Crystal, Space group, Case, Theory, Remark, Result, lab value
CuPt-ordered Ga2AsP, R3m, -, r²SCAN, -, lattice thermal conductivity along a at 300 K by the Boltzmann equation in r2SCAN 43.32 W/(m K); lattice thermal conductivity along b at 300 K by the Boltzmann equation in r2SCAN 43.32 W/(m K); lattice thermal conductivity along c at 300 K by the Boltzmann equation in r2SCAN 39.36 W/(m K); free path beyond which half of the heat is carried at 300 K by the Boltzmann equation in r2SCAN 341.9 nm; mean lattice thermal conductivity with one isotope of each element at 300 K by the Boltzmann equation in r2SCAN 43.20 W/(m K); share of the heat-carrying phonons' scattering that is by four-phonon collisions at 300 K by the Boltzmann equation in r2SCAN 8.1 %, "GaP0.5As0.5 (alloy, F-43m): thermal conductivity 0.14 W/(cm K) (polycrystal, 273 K, Te-, Se- or Si-doped, n = 2-4e18 cm-3)"
(100)-oriented Ti6Ga2C surface, P4/mmm, -, r²SCAN, -, surface energy 1.9 J/m², -
LiNb2Ru3, P-3m1, -, r²SCAN, -, shear modulus 97 GPa; Young's modulus 254 GPa, -
LaRhS3, Pnma, -, r2SCAN+rVV10, -, bulk modulus 104 GPa, -
Y4Mg3Ir2, P2/m, -, r²SCAN, -, shear modulus 25 GPa; Young's modulus 64 GPa, -
InGaS3, Cmc2_1, -, G₀W₀@r2SCAN (with r2SCAN's spin-orbit coupling added), -, computed least direct gap by G0W0 with spin-orbit coupling 3.17 eV; computed excess of the least direct gap over the band gap by G0W0 with spin-orbit coupling 0.15 eV, -
antiperovskite Ca3SnO, Pm-3m, "temperature: 300, mass of: Sn, mass: 72.6", "Boltzmann equation in r2SCAN, with Sn's mass set to 72.6", -, "share of the lattice thermal conductivity that is tunnelling between modes at 300 K by the Boltzmann equation in r2SCAN, with one element's mass changed 3.46 %; share of the heat-carrying phonons' scattering that is by four-phonon collisions at 300 K by the Boltzmann equation in r2SCAN, with one element's mass changed 12.1 %; free path beyond which half of the heat is carried at 300 K by the Boltzmann equation in r2SCAN, with one element's mass changed 14.2 nm; lattice thermal conductivity along a at 300 K by the Boltzmann equation in r2SCAN, with one element's mass changed 7.74 W/(m K); lattice thermal conductivity along b at 300 K by the Boltzmann equation in r2SCAN, with one element's mass changed 7.74 W/(m K); lattice thermal conductivity along c at 300 K by the Boltzmann equation in r2SCAN, with one element's mass changed 7.74 W/(m K)", -
Zr5Sb3As, P63/mcm, element: Sb, "r2SCAN+rVV10, calibrated", -, isomer shift of ¹²¹Sb 1.89 mm/s, -
Mg2TeO5, Cmcm, -, r²SCAN, -, density 4.37 g/cm³; energy above competing phases 44 meV/atom; cohesive energy 4.57 eV/atom, -
KNaGdNbO5, P4/nmm, -, r²SCAN, -, volume 15 Å³ per atom, -
CsLaZnTe3, Cmcm, -, perturbation theory (r2SCAN), -, "electronic permittivity, as AMSET was given it 5.8", -
CuHg2GaS4, I-4, "temperature: 300, mass of: Hg, mass: 65.4", "Boltzmann equation in the hybrid HSE06, with Hg's mass set to 65.4", -, "share of the lattice thermal conductivity that is tunnelling between modes at 300 K by the Boltzmann equation in HSE06, with one element's mass changed 5.45 %; share of the heat-carrying phonons' scattering that is by four-phonon collisions at 300 K by the Boltzmann equation in HSE06, with one element's mass changed 29.6 %; free path beyond which half of the heat is carried at 300 K by the Boltzmann equation in HSE06, with one element's mass changed 102.8 nm; lattice thermal conductivity along a at 300 K by the Boltzmann equation in HSE06, with one element's mass changed 2.92 W/(m K); lattice thermal conductivity along b at 300 K by the Boltzmann equation in HSE06, with one element's mass changed 2.92 W/(m K); lattice thermal conductivity along c at 300 K by the Boltzmann equation in HSE06, with one element's mass changed 2.83 W/(m K)", -
Sc2SbTe, R-3m, -, r²SCAN, -, density 5.51 g/cm³; energy above competing phases 34 meV/atom; cohesive energy 4.44 eV/atom; states at Fermi level 0.53 per eV per atom, -
BaBS3, P1, -, HSE, -, computed band gap 2.6 eV, -
Ca3WO6, R-3, -, r²SCAN, -, lattice thermal conductivity along a at 300 K by the Boltzmann equation in r2SCAN 6.73 W/(m K); lattice thermal conductivity along b at 300 K by the Boltzmann equation in r2SCAN 6.73 W/(m K); lattice thermal conductivity along c at 300 K by the Boltzmann equation in r2SCAN 6.19 W/(m K); free path beyond which half of the heat is carried at 300 K by the Boltzmann equation in r2SCAN 56.3 nm; mean lattice thermal conductivity with one isotope of each element at 300 K by the Boltzmann equation in r2SCAN 6.58 W/(m K); share of the heat-carrying phonons' scattering that is by four-phonon collisions at 300 K by the Boltzmann equation in r2SCAN 3.1 %, -
Ba6BiP3, Pmn21, -, r2SCAN+rVV10, -, net magnetic moment 0.0 μB per atom, -
(100)-oriented CsCuSe2 surface, P2_1/c, -, r²SCAN, -, ionization potential 3.8 eV, -
Ag2TeI4, I4/m, -, r2SCAN+rVV10, -, bulk modulus 17 GPa, -
SrCuScTe3, Pnma, (100) surface, r²SCAN, -, surface energy 0.4 J/m², -
BaHfN2, P4/nmm, -, HSE, -, lattice thermal conductivity along a at 300 K by the Boltzmann equation in HSE06 7.16 W/(m K); lattice thermal conductivity along b at 300 K by the Boltzmann equation in HSE06 7.16 W/(m K); lattice thermal conductivity along c at 300 K by the Boltzmann equation in HSE06 3.83 W/(m K); free path beyond which half of the heat is carried at 300 K by the Boltzmann equation in HSE06 12.3 nm; mean lattice thermal conductivity with one isotope of each element at 300 K by the Boltzmann equation in HSE06 6.07 W/(m K); share of the heat-carrying phonons' scattering that is by four-phonon collisions at 300 K by the Boltzmann equation in HSE06 12.5 %, -
LaCoSi3, I4mm, -, r²SCAN, -, shear modulus 76 GPa; Young's modulus 188 GPa, -
ZnSc2S4, Fd-3m, -, r2SCAN+rVV10, -, density 3.29 g/cm³; energy above competing phases 2 meV/atom; cohesive energy 5.06 eV/atom, -
Ba3GaN3, P63/m, -, DD-RSH-CAM with spin-orbit coupling, -, computed band gap 1.4 eV, -
Ga2SiTe, I-42d, -, r²SCAN, -, density 4.75 g/cm³; energy above competing phases 25 meV/atom; cohesive energy 3.35 eV/atom, -
zinc-blende gallium(III) arsenide, F-43m, -, "G₀W₀@r2SCAN, with spin-orbit coupling where it matters, at 300 K", -, density-of-states mass of the holes by G0W0 0.62 mₑ, -
(111)-oriented WRh surface, Pmma, -, r²SCAN, -, work function 4.8 eV, -
Fe2WO6, P4_2/mnm, -, r2SCAN+U, without scattering by spins, lattice thermal conductivity along a at 300 K by the Boltzmann equation in r2SCAN+U 7.65 W/(m K); lattice thermal conductivity along b at 300 K by the Boltzmann equation in r2SCAN+U 7.65 W/(m K); lattice thermal conductivity along c at 300 K by the Boltzmann equation in r2SCAN+U 6.84 W/(m K); lattice thermal conductivity in its best direction at 300 K by the Boltzmann equation in r2SCAN+U 7.65 W/(m K); mean lattice thermal conductivity with one isotope of each element at 300 K by the Boltzmann equation in r2SCAN+U 7.41 W/(m K), -
ZrZn2, P6_3/mmc, -, r²SCAN, -, computed band gap 0.0 eV, "ZrZn2 (cubic Laves, MgCu2 type, Fd-3m): band gap 0 eV (a metal, no gap)"
(310)-oriented ordered Ti2Ga2.5Al0.5 surface, P4/m, -, r²SCAN, -, surface energy 1.7 J/m², -
ordered Mg0.5Hg0.5SnP2, I-4, -, r²SCAN, -, volume 25 Å³ per atom, -
LaPt2Si2, P4/nmm, -, r²SCAN, -, bulk modulus 152 GPa, -
(211)-oriented ScIn surface, P4/mmm, -, r²SCAN, -, work function 3.7 eV, -